Crystal	Theory	Calculated band gap [eV]
lautite (CuAsS)	r2SCAN	0.00